compound; space group; case; theory; calculated bandgap [eV]; experiment
zinc telluride; F4̄3m, no. 216; uniaxially strained by +0.8% along [001]; PBE0; 2.5; unstrained ZnTe (F-43m): band gap 2.26 eV (298 K)